{"formula": "Ba2SrGa2AsP3", "sg": "Cm", "xc": "SevenNet-0 (machine-learned potential)", "bulk modulus [GPa]": 35}
{"formula": "NaZn2AlSe3S", "sg": "Cm", "xc": "PBEsol", "bulk modulus [GPa]": 53}
{"formula": "Ag-Pt-Cu-Al compound AgPt₃Cu₂Al₂", "sg": "Fmmm", "xc": "HSE06", "bulk modulus [GPa]": 183}
{"formula": "As₂SO", "sg": "P1̄", "xc": "r2SCAN+D3(BJ)", "bulk modulus [GPa]": 21}
{"formula": "MgRuSn₂O₆ (magnesium ruthenium tin oxide)", "sg": "C2/m", "xc": "PBEsol", "bulk modulus [GPa]": 136}
{"formula": "HfRuRhGa", "sg": "F-43m", "xc": "HSE06", "bulk modulus [GPa]": 219}
{"formula": "InMg₂KSe₂S₂", "sg": "Fmm2", "xc": "PBEsol", "bulk modulus [GPa]": 32}
{"formula": "SnMg₄S₄Te", "sg": "R3m", "xc": "PET-OMat-S (machine-learned potential)", "bulk modulus [GPa]": 58}
{"formula": "In-Y-Au-Ag compound InYAuAg", "sg": "F4̄3m", "xc": "r²SCAN", "bulk modulus [GPa]": 94}
{"formula": "Mo₂NbC₂N", "sg": "Amm2", "xc": "PBEsol", "bulk modulus [GPa]": 357}
{"formula": "OsCs₂O₂F₄", "sg": "C2/m", "xc": "SevenNet-l3i5 (machine-learned potential)", "bulk modulus [GPa]": 16}
{"formula": "Hg₅S₂Se₃", "sg": "Imm2", "xc": "PET-MAD-S 1.6 (machine-learned potential)", "bulk modulus [GPa]": 49}
{"formula": "Cu₃CdZn₂O₆ (copper cadmium zinc oxide)", "sg": "P3m1", "xc": "SevenNet-l3i5 (machine-learned potential)", "bulk modulus [GPa]": 116}
{"formula": "WRb₃O₃F₃", "sg": "R3", "xc": "PET-MAD-S 1.6 (machine-learned potential)", "bulk modulus [GPa]": 36}
{"formula": "AlGa3GeO8", "sg": "Cm", "xc": "SevenNet-l3i5 (machine-learned potential)", "bulk modulus [GPa]": 153}
{"formula": "KCd₂GaSe₄ (potassium cadmium gallium selenide)", "sg": "I4̄", "xc": "PET-OMat-S (machine-learned potential)", "bulk modulus [GPa]": 36}
{"formula": "Al₃InTeSe₃", "sg": "Cm", "xc": "PET-OMat-S+D3(BJ) (machine-learned potential)", "bulk modulus [GPa]": 24}
{"formula": "Mo3Cr5", "sg": "P4/mmm", "xc": "PBEsol", "bulk modulus [GPa]": 276}
{"formula": "Mg2Zn3Se5", "sg": "I4/mmm", "xc": "MACE-MPA-0 (machine-learned potential)", "bulk modulus [GPa]": 67}
{"formula": "Cs₂GaCl₅ (cesium gallium chloride)", "sg": "I4mm", "xc": "PET-OMAD-S (machine-learned potential)", "bulk modulus [GPa]": 11}
{"formula": "Be4CdZn3Se8", "sg": "P3m1", "xc": "PET-MAD-S 1.6 (machine-learned potential)", "bulk modulus [GPa]": 64}
{"formula": "Pb4SnSe5", "sg": "C2/m", "xc": "PET-MAD-S 1.6 (machine-learned potential)", "bulk modulus [GPa]": 48}
{"formula": "CrVMoTiC₂", "sg": "P4mm", "xc": "MACE-MPA-0 (machine-learned potential)", "bulk modulus [GPa]": 262}
{"formula": "As₂Sb₂SeSTe₄", "sg": "P2/m", "xc": "HSE06+D3(BJ)", "bulk modulus [GPa]": 46}